Computed values

crystal	symmetry	system	theory	quadrupole coupling eQVzz/h of ²⁷Al [MHz]	net spin on the atom (in its Voronoi cell) [electrons]
α-Al2O3	-	N_O, charge +2, spin 1/2, about C1 symmetry, nucleus: Al with 5 O at 1.85 to 1.99 Å and 1 N at 1.96 Å, 1.96 Å from the atom with the most spin	DD-PBE0 on HSE06 geometries	4.34	-0.004
wurtzite AlN	P63mc	interstitial H next to interstitial N, charge +1, spin 1/2, about C1 symmetry, nucleus: Al with 4 N at 1.85 to 1.87 Å, 1.85 Å from the atom with the most spin	PBEsol on HSE06 geometries	6.37	0.001